Calculated properties

[PBE0-D3(BJ)//ωB97X-D3(BJ)] gaseous RhClBr2, name: dibromochlororhodium (remark: a ground state's spin is unsure): singlet-to-triplet electronic energy change = -0.12 eV, electronic energy of the quintet relative to the singlet = 0.14 eV
[dielectric-dependent range-separated hybrid r2SCAN] Ti on W's site beside an adatom of H in free-standing monolayer 2H-WS2 (remark: depends on the cell's size; the same atoms are lower as another defect; such values missed their lab check): ε(+/0) − Ev = 0.24 eV, Ec − ε(+/0) = 2.69 eV, (+1/0) transition level referenced to vacuum = -6.20 eV
[PBE0-D3(BJ)//ωB97X-D3(BJ)] gaseous PtCl3⁻, singlet, anion of: platinum trichloride: singlet-to-triplet electronic energy change = 0.33 eV
[r2SCAN+rVV10] lone copper adatom on a pseudomorphic W monolayer film on Mo(110) (remark: the added element's arrangement is assumed): minimum adatom–W distance in the ground-state adsorption geometry = 2.49 Å, height h at the preferred adsorption site, above the top atom of the clean surface = 1.89 Å, Bader charge in the most favourable adsorption site = -0.22 e, unsigned Hirshfeld spin moment of the adatom in its ground-state adsorption site = 0.00 Bohr magnetons
[r2SCAN] amorphous Ga-Zn oxide (Ga:Zn = 1:2), H atom (neighbours Zn at 1.81 Å (which has 4 O); nearest O at 2.17 and 2.25 Å) with the most spin in its sphere at interstitial H (charge 0; as H on metal; nearest metals Zn at 1.8 Å, Zn at 2.3 Å, Zn at 2.4 Å, Ga at 2.7 Å and Ga at 2.8 Å) (remark: a learned potential made the glass; the structure isn't a minimum in HSE06; this form is never the stable one in HSE06): integrated s spin density within the atom's PAW sphere = 0.259 electrons
[HSE06 ΔSCF] SiO₂ on (001) silicon (model 3), added N atom (bonded to 3 Si at 1.76 to 1.85 Å; 1.1 Å into the Si from the interface) at a Si dangling bond (backed by three Si, a centre of the Pb family) with N in place of the Si (charge 0; 1.1 Å into the Si from the interface) in a stack (remark: atoms' shifts narrowly missed their lab check; one small model of the interface): B.E. of the N 1s photoelectron line w.r.t. Ev of Si, after calibration to one measured line = 397.18 eV
[r2SCAN ΔSCF on r2SCAN+rVV10 geometries] bare monoclinic HfO2(-111), C atom (bonded to O and 2 C) of intact adsorbed hexafluoroacetylacetone (enol), coverage 0.76 per nm² (remark: its lab check passed, but had no case like this; at best metastable, as a reacted form is lower): C 1s core ionization energy (relative to the vacuum level of the surface with no adsorbate, calibrated using one experimental peak) = 292.25 eV
[ωB97M-V//ωB97X-D3(BJ)] gas-phase dissociation Ir(Me-amd)⁻ (rearranged) → Ir + Me-amd⁻, Me-amd: N,N'-dimethylacetamidinato (remark: not checked against measurements; includes a large, rough spin-orbit shift): dissociation energy at 0 K = 2.07 eV
[CCSD(T)//ωB97X-D3(BJ)] homogeneous gas reaction in which Ti(CH₃)Cl₃ and Al(CH₃)₃ swap ligands to yield Ti(CH₃)₂Cl₂ and Al(CH₃)₂Cl (remark: not checked against measurements): ΔH of reaction at 298 K = 4.8 kJ mol⁻¹
[transition-state theory with Eckart tunneling on PBE0-D3(BJ)//ωB97X-D3(BJ)] vapor-phase SiCl₂ insertion into a bond of WF₆ producing W(SiCl₂F)F₅ (remark: the same calculation in ωB97M-V missed its lab check on rates; may be far slower at low pressure): log10 of the high-pressure-limit rate constant (cm³ molecule⁻¹ s⁻¹) at 100 °C = -19.8, log10 of the high-pressure-limit rate constant (cm³ molecule⁻¹ s⁻¹) at 200 °C = -18.6, log10 of the high-pressure-limit rate constant (cm³ molecule⁻¹ s⁻¹) at 300 °C = -17.9, log10 of the high-pressure-limit rate constant (cm³ molecule⁻¹ s⁻¹) at 400 °C = -17.3
[ωB97M-V//ωB97X-D3(BJ)] gaseous Rh(OH)3, name: trihydroxorhodium (remark: not checked against measurements): VIE = 9.43 eV, adiabatic IP = 9.21 eV, electron affinity at the fixed neutral geometry = 0.93 eV, adiabatic EA = 2.24 eV, vertical detachment energy of the anion = 2.99 eV
[ωB97M-V//ωB97X-D3(BJ)] gaseous Cu(O2CH)2, name: bis(formato)copper (remark: spin-contaminated): E(cation//cation) − E(cation//neutral) = -0.53 eV
[one-shot HSE06 on r2SCAN+rVV10 orbitals and geometries] a free-standing (001) film of 6 cation layers cut from antipolar orthorhombic (Pbca) ZrO2, indexed on a 10.1 × 5.3 × 5.1 Å cell, at -1.5% biaxial strain, bare (remark: not checked against measurements): surface energy (mean of both faces, relative to the equally strained crystal) = 1.69 J/m2, energy difference ΔE relative to the undeformed monoclinic (P21/c) bulk crystal = 524.3 meV per cation, parent-crystal energy at the film's strain, referenced to the bulk monoclinic P21/c phase at zero strain = 72.3 meV per cation
[r2SCAN] amorphous InGaZnO4 (cooled at 3 K/ps), O atom (of a hydroxyl; neighbours Ga at 1.91 Å (which has 5 O), In at 2.31 Å (3 O); H at 0.967 Å; 0.97 Å from the defect) at interstitial H (charge -1; as a hydroxyl; nearest metals Ga at 2.4 Å, In at 2.6 Å, Ga at 2.7 Å, Ga at 2.9 Å and Zn at 3.1 Å) (remark: not checked against measurements; a learned potential made the glass; metals trap two of the electrons, and in HSE06 such forms are almost never as stable as charge +1; without the cell's charged background, about 0.2 eV higher per unit of positive charge; with the core hole its sign may differ): ΔEB(O 1s, initial state) with respect to the pristine-film O average = 0.09 eV, initial-state O 1s core-level binding energy shift relative to the same atom in the defect-free structure = 0.29 eV
[RPBE] In at the coincidence interface of Cu(111) with Ta-terminated WC-type TaN(0001), one solute atom per 0.66 nm², matched at 4:3 surface cells, rotated by 30°, TaN strained by -0.6% and -0.6% (remark: the same calculation in r2SCAN missed its lab check; an idealized interface, with no sites tried inside the TaN; the conductor would break within itself first): effect of solute on work of separation, per solute atom, Rice-Wang (positive = cohesion-enhancing, negative = embrittling), Cu-side fracture surface carrying the solute = -0.85 eV
[HSE06] Al6 Re1 in Cmcm, #63, r2SCAN structure, axes b < a < c: product of bulk resistivity and electron mean free path for current along a, with constant mean free path = 56.2 ×10⁻¹⁶ Ω m², ρλ along the b axis at constant λ = 27.6 ×10⁻¹⁶ Ω m², ρ₀λ product along c (constant mean free path approximation) = 21.6 ×10⁻¹⁶ Ω m², resistivity × mean free path (constant MFP, based on direction-averaged conductivity) = 29.9 ×10⁻¹⁶ Ω m²
[transition-state theory on optB88-vdW//r2SCAN+rVV10] native cobalt oxide, modelled as wurtzite CoO(0001) with 5.7 bridging OH/nm², reaction MoF6 → MoF5* + F*, 1.40 nm² cell, gas at 10 Pa (remark: r2SCAN+rVV10 missed its lab check on sticking probabilities; a higher saddle may lie on the way; a lower path may exist; a structure isn't fully relaxed; other bonds change too; the saddle may be that of another motion; this method nearly closes the oxide's gap): log10 of the reverse rate constant in s⁻¹ at 250 °C = 8.6
[r2SCAN+rVV10] bare Ru(0001), reaction HfCp(NMe2)3 → Hf(C5H5)(NMe2)2* + NMe2* (HfCp(NMe2)3 = (cyclopentadienyl)tris(dimethylamido)hafnium) at a full inhibitor layer of aniline (bound by aniline → C6H6N* + ½ H2; 1.9 per nm²), 1.57 nm² cell (remark: an unconfirmed saddle): net Bader charge of the reacting Ru atom at the TS = 0.07 e, net Bader charge of the reacting Hf atom at the TS = 2.26 e, net Bader charge of the reacting N atom at the TS = -1.09 e
[r2SCAN on HSE06 geometries] β-Si₃N₄, Cr dopant on a Si site, charge -1, spin 3/2, about Cs symmetry, nucleus: Cr with 4 N at 1.89 to 1.91 Å, part of the defect and with the most spin (remark: not checked against measurements; the sign means little, as η is near 1): chromium-53 nuclear quadrupole coupling constant (NQCC) = 31.0 MHz
[r2SCAN+rVV10] wurtzite-type AlN with yttrium substituted on 50% of the cation sites, stress-free, one quasi-random Al24Y24N48 cell, uniform polarization reversal through the layered hexagonal structure: Ps = ΔP/2 along the c axis = 83.5 μC/cm², average anion displacement relative to the cations = 0.936 Å, effective anion charge averaged over the switching path = -3.06 e
[r2SCAN] Al in Fm-3m, Ru-F pair (Ru on Al's site and F off-centre on a vacant Al site), 108-site supercell, 4.46 Å apart, on lattice sites 4.88 Å apart, sharing 1 host neighbour, F beside 3 Al (remark: this method missed its lab check on indium's pairs in Cu and Ag; may include binding to the vacancy beside F; may not be converged with the k-mesh): pair binding energy (positive when binding is favorable) = 0.000 eV
[r2SCAN+rVV10] amorphous Ta2O5 with 4.7 OH per nm², reaction MoF6 → MoF5* + F* (with one of the surface's O pulled off it and onto the Mo in the product's settled form), 1.27 nm² cell (remark: this method missed its lab check on barriers; includes a surface proton's move; one patch of a glass that a learned potential made; the slab has a lower form): transition-state energy relative to the adsorbed state = 0.60 eV
[HSE06+rVV10 on r2SCAN+rVV10 geometries] one Rh atom on free-standing pristine monolayer GaS, where it lands, in a periodic sheet of 64 atoms: HOMO energy relative to the vacuum level on the atom's side = -5.98 eV, LUMO level, with the atom-side vacuum level as zero = -4.11 eV
[HSE06] V_N defect in the interface region of Si₃N₄ on Si(001), 1.6 Å into the amorphous Si3N4 from interface 2, at a site bonded to 3 Si (remark: one site in one model; this method missed its lab check): isotropic Si-29 hyperfine coupling constant of the atom with the largest spin density, charge state 0 = -1143.0 MHz
[r2SCAN + T-matrix and Boltzmann transport] alpha-Al₂O₃, P dopant on an Al site, charge -2, P relaxed off the site, no free-carrier scattering, 1e20 defects/cm³ (remark: this method missed its lab check on dopants that give free carriers): average phonon-defect scattering rate at 2 THz due to the mass difference only = 0.0016 ns⁻¹, average phonon-defect scattering rate at 3 THz due to the mass difference only = 0.0088 ns⁻¹, average phonon-defect scattering rate at 4 THz due to the mass difference only = 0.032 ns⁻¹, average phonon-defect scattering rate at 6 THz due to the mass difference only = 0.28 ns⁻¹, average phonon-defect scattering rate at 8 THz due to the mass difference only = 1.7 ns⁻¹, average phonon-defect scattering rate at 12 THz due to the mass difference only = 2.3 ns⁻¹
[r2SCAN+rVV10] Ni_5 cluster adsorbed on Rh(111), unreacted with the surface (remark: this method missed its lab check; the slab's magnetism may be an artefact): energy of the heaped or upright form less the flat-lying form = 0.78 eV
[ωB97M-V//ωB97X-D3(BJ)] gas-phase ion-pair formation e⁻ + Si2H5(NiPr2) → SiH3SiHN(CH(CH3)2)2⁺ + H⁻ + e⁻, parent molecule: (diisopropylamino)disilane (remark: not checked against measurements): thermochemical threshold at 0 K = 8.61 eV
[CCSD(T)//ωB97X-D3(BJ)] gas-phase EI fragmentation SiHBrI + e⁻ → [SiHI]⁺ + Br + 2e⁻ (remark: not checked against measurements): thermochemical threshold at 0 K = 11.33 eV
[ωB97M-V/SMD//B3LYP-D4] TS2 for Si–O bond cleavage in Si(OSiH₃)₃-OH (SiO₂ cluster model) by aqueous NH₂O⁻, 3 further explicit waters, etchant at 1 mol/L, associative path; at this point: Si-O forms: WBI of the Si–O bond to the leaving group = 0.61, IAO atomic charge at the Si centre = 1.82 e, leaving-oxygen IAO charge = -0.91 e, Wiberg bond index of the forming Si–O bond = 0.11
[transition-state theory on RPBE with r2SCAN+rVV10's prefactor] a single Ru adatom at a close-packed step of Ir(100) (remark: the same calculation in r2SCAN+rVV10 missed its lab check on barriers; functionals disagree on its spin): on-terrace surface-diffusion hopping rate per path at 25 °C = 2.6e-05 s⁻¹, on-terrace surface-diffusion hopping rate per path at 100 °C = 0.071 s⁻¹, on-terrace surface-diffusion hopping rate per path at 250 °C = 580 s⁻¹, on-terrace surface-diffusion hopping rate per path at 400 °C = 85000 s⁻¹
[transition-state theory on HSE06-D3(BJ)//r2SCAN+rVV10] clean Si(111)-(2×2) with adatoms, reaction Si2H6(g) → Si2H5* + H* (dissociative adsorption; Si2H5 goes to the Si rest atom and H to the Si adatom) at an adatom and the nearest rest atom (bare Si and bare Si), 1.54 nm² cell (remark: r2SCAN+rVV10 missed its lab check on barriers; a lower path may exist): log10 of the surface reaction rate constant in s⁻¹, starting from the adsorbed state, at 800 °C = 9.2, log10 of the surface reaction rate constant in s⁻¹, starting from the adsorbed state, at 1000 °C = 9.7
[HSE06//r2SCAN+rVV10] clean rutile SnO₂(110) surface after O → 2 Cl exchange at 4.7 O sites per nm², reaction O(surface) + Cl2(g) → 2 Cl(surface) + 1/2 O2(g), 1.29 nm² cell (remark: not checked against measurements; sensitive to the slab's thickness): cumulative average reaction energy up to this coverage, starting from zero = -0.76 eV